I1 Pd1 Te1(001) (P4$_{2}$/mmc), film thickness 8.4 Å by WC -> near-Fermi-level density of states (DOS, window half-width ≈ 0.2 eV) 0.578 states/eV per atom
Ir1 Mg5 Pd4(101) (P4/mmm), film thickness 9.3 Å by HSE -> near-Fermi-level density of states (DOS, window half-width ≈ 0.2 eV) 0.286 states/eV per atom
Zr3CAs (Cmcm) by HSE -> near-Fermi-level density of states (DOS, window half-width ≈ 0.2 eV) 0.331 states/eV per atom
La2Cu2Ga (Immm), (100) surface, 6.4 Å film by GGA-PBEsol -> near-Fermi-level density of states (DOS, window half-width ≈ 0.2 eV) 0.867 states/eV per atom
Bi1 Ta1 Ti2(110) (P4/mmm), film thickness 7.4 Å by HISS -> near-Fermi-level density of states (DOS, window half-width ≈ 0.2 eV) 0.495 states/eV per atom
Ga3 Ni1 Si2 Y3(10$\bar{1}$0) (P$\bar{6}$2m), film thickness 17.6 Å by MS-B86bl -> near-Fermi-level density of states (DOS, window half-width ≈ 0.2 eV) 0.423 states/eV per atom
Al2 B2 Co1 Mn2 (Cmmm) by LDA -> near-Fermi-level density of states (DOS, window half-width ≈ 0.2 eV) 0.503 states/eV per atom, electron spin polarization in an energy window around E$_{F}$ 25.89 %, largest on-site spin moment 0.373 Bohr magnetons
Pt1 Si1 Y2(001) (P2$_{1}$/m), film thickness 14.6 Å by r²SCAN -> near-Fermi-level density of states (DOS, window half-width ≈ 0.2 eV) 0.323 states/eV per atom